Calculated properties

second TS in the Si-Ge bond-breaking reaction of the SiGe model cluster Si(GeH3)2(OH)-GeH3 with OH⁻(aq), 3 further explicit waters, etchant at 1 mol/L, associative path; at this point: Si-Ge breaks | ωB97M-V/SMD//B3LYP-D4 | bond order (Wiberg) of the Si–Ge linkage to the departing fragment: 0.22 | partial charge on the central Si from IAO population analysis: 1.08 e | q_IAO(leaving Ge): -0.32 e
amorphous Si2N2O with one added Li atom, charge +1, mean over cells | HSE06 on r2SCAN geometries (remark: not checked against measurements; a learned potential made the glass; may be too low, as a lower state was found; the guest binds to a flaw of the glass in some cells) | Em (10 Å, from lowest-energy site): 1.32 eV
the reaction Ir(chd)* + O* → Ir(cyclo[CH2CHCHCHCHCH])* + OH* on Ir(211), chd: 1,3-cyclohexadiene | r2SCAN+rVV10//rev-vdW-DF2 (remark: this method puts whole depositions too far uphill) | ΔE_rxn (species adsorbed separately): -0.38 eV
pristine W(110), reaction Hf(MeCp)2Me(OMe) → C14H19HfO* + H* (by C-H scission; Hf(MeCp)2Me(OMe) = methoxo(methyl)bis(methylcyclopentadienyl)hafnium) at a full inhibitor layer of bis(dimethylamino)dimethylsilane (bound by SiMe2(NMe2)2 → SiC4H12N* + C2H6N*; 1.3 per nm²), 1.48 nm² cell, gas at 10 Pa | transition-state theory on rev-vdW-DF2//r2SCAN+rVV10 (remark: not checked against measurements; assumes that the H is carried off; the inhibitors move aside, over an unknown barrier; with estimated vibrations) | base-10 logarithm of the per-site net rate in s⁻¹ at 150 °C, assuming no competing reactions: -9.8 | base-10 logarithm of the per-site net rate in s⁻¹ at 250 °C, assuming no competing reactions: -8.8 | base-10 logarithm of the per-site net rate in s⁻¹ at 350 °C, assuming no competing reactions: -8.0
amorphous In-Ga mixed oxide with a molar In-to-Ga ratio of 1:2, O atom (bonded to 1 In and 2 Ga; to 2 In and 2 Ga without the defect; 3.33 Å from the defect) at interstitial H (charge -1; as a hydroxyl; nearest metals In at 2.6 Å, In at 2.8 Å, Ga at 2.9 Å, Ga at 3.0 Å and Ga at 3.4 Å) | HSE06 on r2SCAN geometries (remark: such values missed their lab check; a learned potential made the glass; metals trap two of the electrons, and in HSE06 such forms are almost never as stable as charge +1; the sign means little, as η is near 1) | NQCC C_Q for ¹⁷O: 3.96 MHz
PH3 adsorbed on Mo(110), with half a layer of O in threefold hollows (2×1), coverage 0.89 per nm², intact | RPBE (remark: not checked against measurements) | electronic adsorption energy ΔE_ads, exothermic negative: -0.47 eV
gas-phase dissociative electron attachment e⁻ + SbCl2(NHMe) → SbCl2⁻ + NHMe | ωB97M-V//ωB97X-D3(BJ) (remark: not checked against measurements; a ground state's spin is unsure) | thermochemical threshold Eth(0 K): 0.73 eV
aqueous conversion of [Co(C5H7O2)(H2O)4]⁺ (octahedral, quartet, ligand bound by 2 carbonyl O) to [Co(C5H7O2)(H2O)3]⁺ (trigonal bipyramidal, quartet, ligand bound by 2 carbonyl O), balanced by liquid water; ligand, in any protonation state: acetylacetonate | LC-ωPBE-D3(BJ)/SMD//B3LYP-D4 with no outer waters (remark: not checked against measurements) | standard-state Gibbs free energy change (25 °C): 6.2 kJ mol⁻¹
TiO2 (anatase, 8 f.u.) with Ti partially replaced by 1 Y and 1 V, lowest arrangement found, stress-free, space group Cm | DD-PBE0 on r2SCAN+rVV10 geometries (remark: not checked against measurements; functionals give different space groups) | computed VBM–CBM gap: 3.2 eV
Ta5Ge3B in P6_3/mcm, r2SCAN structure | r2SCAN + SOC | ρλ along the a axis at constant λ: 22.4 ×10⁻¹⁶ Ω m² | ρ₀λ product along c (constant mean free path approximation): 13.8 ×10⁻¹⁶ Ω m² | constant-mean-free-path ρλ (harmonic mean over the three principal axes): 18.5 ×10⁻¹⁶ Ω m²
gaseous Ta(NMe2), name: (dimethylamido)tantalum | binary-encounter-Bethe (BEB) theory on Hartree-Fock orbitals with an ωB97M-V threshold (remark: not checked against measurements; its ionization threshold is unsure; Hartree-Fock's electronic state may differ from DFT's) | electron-impact TICS at 8 eV: 0.486 Å² | electron-impact TICS at 10 eV: 1.75 Å² | electron-impact TICS at 12 eV: 3.10 Å² | electron-impact TICS at 15 eV: 4.85 Å² | electron-impact TICS at 20 eV: 7.71 Å² | electron-impact TICS at 30 eV: 11.4 Å²
transition state of the gas-phase oxidative addition WCp2 + H2O → WHCp2(OH), triplet path | ωB97X-D3(BJ) | absolute value of the imaginary frequency: 932 cm⁻¹ | sum of Hirshfeld atomic charges Σq over the fragment from reactant 1: 0.32 e | net spin population on the first reactant fragment: 1.60
out-diffusion of nitrogen at the (111) face of rhodium, the most weakly bound atom of an adsorbed layer of 5.3 N atoms/nm² (3 per cell), with the others left on the surface, from its most stable site 2.15 to 4.3 Å deep to that up to 2.15 Å deep | r2SCAN+rVV10 + harmonic transition-state theory on rescaled rev-vdW-DF2 geometries and vibrations (remark: not checked against measurements; the slab may have a lower magnetic state) | log₁₀ rate constant (s⁻¹) at 200 °C: -4.6 | log₁₀ rate constant (s⁻¹) at 300 °C: -1.6 | log₁₀ rate constant (s⁻¹) at 400 °C: 0.6
Pca2_1 ZrO2:(Gd,Si) with 6.25% Gd and 3.12% Si on the cation sublattice and 1.56% charge-compensating V_O on the O sublattice, stress-free, one quasi-random Zr29Gd2SiO63 cell, single domain, axis 1 the long one and 3 along the polarization as counted from fluorite | GGA-PBEsol (remark: not checked against measurements) | piezoelectric tensor element e31: -0.33 C/m² | piezoelectric tensor element e32: -1.07 C/m² | piezoelectric tensor element e15: 0.14 C/m² | piezoelectric tensor element e24: 0.92 C/m²
a-HfO2 (6.7 OH/nm²), reaction [C4H10O3P]* + Ru(tmm)(CO)3 → [C4H10O3P]Ru(tmm)(CO)2* + CO (Ru(tmm)(CO)3 = tricarbonyl(trimethylenemethane)ruthenium) at a full inhibitor layer of butylphosphonic acid (bound by BuPO3H2 + OH* → PC4H10O3* + H2O; 3.3 per nm²), less one molecule per cell,, 1.19 nm² cell | HSE06-D3(BJ)//r2SCAN+rVV10 (remark: not checked against measurements; one patch of a glass that a learned potential made) | reaction energy from the separated reactants to the adsorbed products: 0.59 eV
Al2Y intermetallic in Fd-3m | r2SCAN + defect scattering theory (remark: not checked against measurements; this defect holds the excess only above a site fraction of about 2e-11 at 400 °C) | residual resistivity per at.% excess Al in the dilute limit, with Al_Y antisite defects: 29.7 μΩ-cm
(11-23)-twin boundary in WC-prototype TaN | r²SCAN (remark: not checked against measurements) | work of separation per unit area: 3.90 J m-2
gas-phase electron-impact dissociative ionization RuOCl4 + e⁻ → Cl⁺ + RuOCl3 + 2e⁻ | B2GP-PLYP-D3(BJ)//ωB97X-D3(BJ) (remark: not checked against measurements) | thermochemical threshold Eth(0 K): 14.77 eV
solid Si2I6, molecular crystal, space group R-3, 1 formula unit per primitive cell | r2SCAN+rVV10//rev-vdW-DF2 (remark: the same calculation in rev-vdW-DF2 missed its lab check on differences between like compounds) | E_sub (no ZPE or thermal corrections): 105.9 kJ mol⁻¹ | enthalpy change on sublimation at 298 K: 101.0 kJ mol⁻¹
Ti-substituted Hf0.5Zr0.5O2 (monoclinic, P21/c) with a Ti cation fraction of 6.25%, clamped to the polar phase's (111) plane at 0% biaxial strain, in its own lowest orientation, one quasi-random Hf15Zr15Ti2O64 cell | LDA (remark: not checked against measurements; the monoclinic phase is strongly distorted) | min(apc, bpc, cpc): 5.012 Å | intermediate pseudocubic lattice constant: 5.118 Å | pseudocubic long-axis length: 5.328 Å
Si(001)-2×1 with adsorbed H on all spectator sites, band of the rock of SiH3 bonded to Si (2 modes per cell) at the reacting site after the step Si2H6(g) → SiH3* + SiH3* (at neighbouring atoms of two dimers in one row (bare Si and bare Ge)), 2.4 nm² cell | rev-vdW-DF2 (remark: the product may have lower forms) | intensity-weighted average harmonic wavenumber: 501 cm⁻¹
zinc-blende SiGe in F-43m, vacancy of Si next to interstitial F, an ordered alloy, net spin 0 μB at charge +1 and 1 μB at charge 0 | HSE (remark: the same atoms are lower as another defect) | (0/+) CTL above the VBM: 0.33 eV | (0/+) CTL below the CBM: 0.76 eV
isolated neutral Be–La atom pair, lowest electronic state found, relative to the separate atoms | scalar-relativistic ωB97M-V (remark: not checked against measurements) | E_int at R = 0.9 Å: 78.18 eV | E_int at R = 1 Å: 52.87 eV | E_int at R = 1.1 Å: 35.50 eV | E_int at R = 1.2 Å: 23.57 eV | E_int at R = 1.3 Å: 15.56 eV | E_int at R = 1.4 Å: 10.33 eV
porous organosilicate glass (SiCOH) with a CH3:Si ratio of 2:3 (Si27C18O45H54 model), one H2O molecule, at one cell's lowest site, centred 2.43 Å from the nearest atom of the undisturbed glass, closest contact H to O 1.93 Å | PBE0-D3(BJ) on r2SCAN+rVV10 geometries (remark: not checked against measurements; the glass is a bond-switching model) | incorporation energy relative to the isolated gas species (negative if bound): -0.48 eV